Formula	Space group	Case	Theory	Remark	Result
Sr2NdTaO6	P21/c	electrons	r²SCAN with spin–orbit coupling	-	S at carrier concentration 1e+18 cm⁻³ and T = 600 K -618 μV/K; S at carrier concentration 1e+19 cm⁻³ and T = 600 K -423 μV/K; S at carrier concentration 1e+20 cm⁻³ and T = 600 K -249 μV/K; S at carrier concentration 1e+21 cm⁻³ and T = 600 K -131 μV/K
Pb(SeO3)2	P21/c	electrons	HSE06 with spin–orbit coupling	-	S at carrier concentration 1e+18 cm⁻³ and T = 600 K -616 μV/K; S at carrier concentration 1e+19 cm⁻³ and T = 600 K -419 μV/K; S at carrier concentration 1e+20 cm⁻³ and T = 600 K -227 μV/K; S at carrier concentration 1e+21 cm⁻³ and T = 600 K -73 μV/K
Ga$_2$Mg$_2$Se$_5$	P$\bar{3}$m1	n-type carriers	HSE06 with spin–orbit coupling	-	S at carrier concentration 1e+18 cm⁻³ and T = 600 K -354 μV/K; S at carrier concentration 1e+19 cm⁻³ and T = 600 K -171 μV/K; S at carrier concentration 1e+20 cm⁻³ and T = 600 K -51 μV/K
ScCuOSe	P4/nmm	holes in the valence band	HSE06 with spin–orbit coupling	-	S at carrier concentration 1e+18 cm⁻³ and T = 600 K 705 μV/K; S at carrier concentration 1e+19 cm⁻³ and T = 600 K 507 μV/K; S at carrier concentration 1e+20 cm⁻³ and T = 600 K 312 μV/K; S at carrier concentration 1e+21 cm⁻³ and T = 600 K 134 μV/K
KBPO$_4$F	Cc	holes in the valence band	r²SCAN with spin–orbit coupling	The holes are so heavy that they may hop rather than move in bands, which the calculation assumes	S at carrier concentration 1e+18 cm⁻³ and T = 600 K 864 μV/K; S at carrier concentration 1e+19 cm⁻³ and T = 600 K 666 μV/K; S at carrier concentration 1e+20 cm⁻³ and T = 600 K 467 μV/K; S at carrier concentration 1e+21 cm⁻³ and T = 600 K 267 μV/K
Sr$_3$SiO$_5$	P4/ncc	n-type carriers	HSE06 with spin–orbit coupling	-	S at carrier concentration 1e+18 cm⁻³ and T = 600 K -469 μV/K; S at carrier concentration 1e+19 cm⁻³ and T = 600 K -274 μV/K; S at carrier concentration 1e+20 cm⁻³ and T = 600 K -112 μV/K
Al$_2$ZnSe$_2$S$_2$	C2	holes in the valence band	HSE06 with spin–orbit coupling	-	S at carrier concentration 1e+18 cm⁻³ and T = 600 K 718 μV/K; S at carrier concentration 1e+19 cm⁻³ and T = 600 K 520 μV/K; S at carrier concentration 1e+20 cm⁻³ and T = 600 K 323 μV/K; S at carrier concentration 1e+21 cm⁻³ and T = 600 K 131 μV/K
half-Heusler IrTiSb	F$\bar{4}$3m	holes in the valence band	r²SCAN with spin–orbit coupling	The undoped crystal's own electrons and holes change the coefficient by 10 μV/K or more up to 10¹⁹ per cm³ at 900 K, and the second set's often at heavier doping and lower temperature too. Those values hang on the gap, and on giving electrons and holes the same relaxation time. HSE06 gives these bands a gap of 1.59 eV	S at carrier concentration 1e+18 cm⁻³ and T = 600 K 669 μV/K; S at carrier concentration 1e+19 cm⁻³ and T = 600 K 472 μV/K; S at carrier concentration 1e+20 cm⁻³ and T = 600 K 280 μV/K; S at carrier concentration 1e+21 cm⁻³ and T = 600 K 130 μV/K
BaHI	P4/nmm	holes	r²SCAN with spin–orbit coupling	-	S at carrier concentration 1e+18 cm⁻³ and T = 600 K 562 μV/K; S at carrier concentration 1e+19 cm⁻³ and T = 600 K 365 μV/K; S at carrier concentration 1e+20 cm⁻³ and T = 600 K 187 μV/K; S at carrier concentration 1e+21 cm⁻³ and T = 600 K 92 μV/K
Na$_2$H$_4$Te$_2$O$_7$	P$\bar{1}$	holes in the valence band	r²SCAN with spin–orbit coupling	-	S at carrier concentration 1e+18 cm⁻³ and T = 600 K 768 μV/K; S at carrier concentration 1e+19 cm⁻³ and T = 600 K 570 μV/K; S at carrier concentration 1e+20 cm⁻³ and T = 600 K 371 μV/K; S at carrier concentration 1e+21 cm⁻³ and T = 600 K 172 μV/K
ZnGaAlTe2Se2	P1	holes	r²SCAN with spin–orbit coupling	-	S at carrier concentration 1e+18 cm⁻³ and T = 600 K 578 μV/K; S at carrier concentration 1e+19 cm⁻³ and T = 600 K 383 μV/K; S at carrier concentration 1e+20 cm⁻³ and T = 600 K 206 μV/K; S at carrier concentration 1e+21 cm⁻³ and T = 600 K 96 μV/K
UK$_4$O$_5$	P$\bar{1}$	n-type carriers	r²SCAN with spin–orbit coupling	The electrons are so heavy that they may hop rather than move in bands, which the calculation assumes	S at carrier concentration 1e+18 cm⁻³ and T = 600 K -758 μV/K; S at carrier concentration 1e+19 cm⁻³ and T = 600 K -559 μV/K; S at carrier concentration 1e+20 cm⁻³ and T = 600 K -360 μV/K; S at carrier concentration 1e+21 cm⁻³ and T = 600 K -151 μV/K
Pt$_2$BaS$_4$	P2$_1$/m	n-type carriers	r²SCAN with spin–orbit coupling	-	S at carrier concentration 1e+18 cm⁻³ and T = 600 K -624 μV/K; S at carrier concentration 1e+19 cm⁻³ and T = 600 K -426 μV/K; S at carrier concentration 1e+20 cm⁻³ and T = 600 K -230 μV/K; S at carrier concentration 1e+21 cm⁻³ and T = 600 K -62 μV/K
Li8PtO6	R-3	electrons	HSE06 with spin–orbit coupling	-	S at carrier concentration 1e+18 cm⁻³ and T = 600 K -790 μV/K; S at carrier concentration 1e+19 cm⁻³ and T = 600 K -592 μV/K; S at carrier concentration 1e+20 cm⁻³ and T = 600 K -394 μV/K; S at carrier concentration 1e+21 cm⁻³ and T = 600 K -198 μV/K
Ti$_4$Ba$_2$O$_9$F$_2$	C2/m	n-type carriers	r²SCAN with spin–orbit coupling	-	S at carrier concentration 1e+18 cm⁻³ and T = 600 K -733 μV/K; S at carrier concentration 1e+19 cm⁻³ and T = 600 K -534 μV/K; S at carrier concentration 1e+20 cm⁻³ and T = 600 K -335 μV/K; S at carrier concentration 1e+21 cm⁻³ and T = 600 K -132 μV/K
Au$_2$ThSi$_2$	I4/mmm	holes in the valence band	r²SCAN with spin–orbit coupling	The undoped crystal's own electrons and holes change the coefficient by 10 μV/K or more up to 10²¹ per cm³ at 300 K, up to 10²¹ at 600 K and up to 10²¹ at 900 K, and the second set's often at heavier doping and lower temperature too. Those values, of which some even have their sign reversed, hang on the overlap, and on giving electrons and holes the same relaxation time. r2SCAN can close a real gap	S at carrier concentration 1e+18 cm⁻³ and T = 600 K 4 μV/K; S at carrier concentration 1e+19 cm⁻³ and T = 600 K 4 μV/K; S at carrier concentration 1e+20 cm⁻³ and T = 600 K 3 μV/K; S at carrier concentration 1e+21 cm⁻³ and T = 600 K -1 μV/K
ScCuTe$_2$	R3m	holes in the valence band	r²SCAN with spin–orbit coupling	The undoped crystal's own electrons and holes change the coefficient by 10 μV/K or more up to 10¹⁹ per cm³ at 300 K, up to 10²⁰ at 600 K and up to 10²⁰ at 900 K, and the second set's often at heavier doping and lower temperature too. Those values, of which some even have their sign reversed, hang on the overlap, and on giving electrons and holes the same relaxation time. r2SCAN can close a real gap. HSE06 gives these bands a gap of 0.40 eV	S at carrier concentration 1e+18 cm⁻³ and T = 600 K -7 μV/K; S at carrier concentration 1e+19 cm⁻³ and T = 600 K 6 μV/K; S at carrier concentration 1e+20 cm⁻³ and T = 600 K 81 μV/K
Ca5ZnO6	C2/m	electrons	HSE06 with spin–orbit coupling	-	S at carrier concentration 1e+18 cm⁻³ and T = 600 K -468 μV/K; S at carrier concentration 1e+19 cm⁻³ and T = 600 K -274 μV/K; S at carrier concentration 1e+20 cm⁻³ and T = 600 K -108 μV/K
CdBaAsF	P4/nmm	holes in the valence band	HSE06 with spin–orbit coupling	-	S at carrier concentration 1e+18 cm⁻³ and T = 600 K 592 μV/K; S at carrier concentration 1e+19 cm⁻³ and T = 600 K 396 μV/K; S at carrier concentration 1e+20 cm⁻³ and T = 600 K 212 μV/K; S at carrier concentration 1e+21 cm⁻³ and T = 600 K 80 μV/K
Cd$_2$As$_3$I	C2/c	holes in the valence band	r²SCAN with spin–orbit coupling	The undoped crystal's own electrons and holes change the coefficient by 10 μV/K or more up to 10¹⁸ per cm³ at 900 K, and the second set's often at heavier doping and lower temperature too. Those values hang on the gap, and on giving electrons and holes the same relaxation time. r2SCAN usually makes a gap too narrow. HSE06 gives these bands a gap of 1.44 eV	S at carrier concentration 1e+18 cm⁻³ and T = 600 K 647 μV/K; S at carrier concentration 1e+19 cm⁻³ and T = 600 K 451 μV/K; S at carrier concentration 1e+20 cm⁻³ and T = 600 K 266 μV/K; S at carrier concentration 1e+21 cm⁻³ and T = 600 K 119 μV/K
Nb$_4$Ca$_5$O$_{15}$	P$\bar{3}$m1	holes in the valence band	r²SCAN with spin–orbit coupling	-	S at carrier concentration 1e+18 cm⁻³ and T = 600 K 803 μV/K; S at carrier concentration 1e+19 cm⁻³ and T = 600 K 605 μV/K; S at carrier concentration 1e+20 cm⁻³ and T = 600 K 408 μV/K; S at carrier concentration 1e+21 cm⁻³ and T = 600 K 221 μV/K
KScH2As2O8	C2/c	holes	HSE06 with spin–orbit coupling	The holes are so heavy that they may hop rather than move in bands, which the calculation assumes	S at carrier concentration 1e+18 cm⁻³ and T = 600 K 843 μV/K; S at carrier concentration 1e+19 cm⁻³ and T = 600 K 644 μV/K; S at carrier concentration 1e+20 cm⁻³ and T = 600 K 446 μV/K; S at carrier concentration 1e+21 cm⁻³ and T = 600 K 250 μV/K
Rb$_2$O$_2$H$_2$SeCl$_4$	Cmc2$_1$	holes in the valence band	r²SCAN with spin–orbit coupling	-	S at carrier concentration 1e+18 cm⁻³ and T = 600 K 709 μV/K; S at carrier concentration 1e+19 cm⁻³ and T = 600 K 511 μV/K; S at carrier concentration 1e+20 cm⁻³ and T = 600 K 315 μV/K; S at carrier concentration 1e+21 cm⁻³ and T = 600 K 130 μV/K
Ti$_2$MgO$_5$	Cmc2$_1$	n-type carriers	HSE06 with spin–orbit coupling	-	S at carrier concentration 1e+18 cm⁻³ and T = 600 K -743 μV/K; S at carrier concentration 1e+19 cm⁻³ and T = 600 K -545 μV/K; S at carrier concentration 1e+20 cm⁻³ and T = 600 K -347 μV/K; S at carrier concentration 1e+21 cm⁻³ and T = 600 K -156 μV/K